DFT results

(023) Y2AcSe4 surface [Cmcm]
functional: r2SCAN
specific surface energy: 0.62 J/m2

(11-26) Mg2Ni3Pt surface [R-3m]
functional: r2SCAN
specific surface energy: 1.81 J/m2

(001) In14CrGe6S28 surface [P1]
functional: r2SCAN
specific surface energy: 0.34 J/m2

(110) Ge2Si surface [I4/mmm]
functional: r2SCAN
specific surface energy: 1.11 J/m2

(10-1) Hg2ScIn3Sn2S12 surface [C2/m]
functional: r2SCAN+rVV10
specific surface energy: 0.52 J/m2

(0001) GeSbI surface [R-3m]
functional: r2SCAN+D4
specific surface energy: 0.11 J/m2

SrPd3O6 [Cmmm], (021) surface
functional: r2SCAN
specific surface energy: 0.84 J/m2

(100) silicon carbide surface [Cmc21]
functional: r2SCAN
specific surface energy: 2.37 J/m2
experiment: SiC (phase not stated): mean surface energy = 2.8 J/m² (ceramic)

(10-12) BaAu2Sn surface [P63/mmc]
functional: r2SCAN
specific surface energy: 0.56 J/m2

Fe4Sb5Te3 [P1], (010) surface
functional: r2SCAN
specific surface energy: 0.69 J/m2

Li3Ru2IrAl6 [P-3m1], (10-11) surface
functional: r2SCAN
specific surface energy: 1.34 J/m2

(100) Ba4Be4Ge19 surface [I-43m]
functional: r2SCAN
specific surface energy: 0.96 J/m2

(010) ZnAl4P2Se4 surface [C222]
functional: r2SCAN
remark: may be polar
specific surface energy: 0.86 J/m2

(10-11) Dy4Cu6S9 surface [P-3m1]
functional: r2SCAN
specific surface energy: 0.50 J/m2

(102) LaPtGa6 surface [P4/mmm]
functional: r2SCAN
specific surface energy: 0.95 J/m2

(100) Fe7CoN2 surface [Fm-3m]
functional: r2SCAN
specific surface energy: 1.80 J/m2